Ti2ZrBa3O9 (#25), +2% [001] uniaxial strain by SCAN → computed band gap 2.62 eV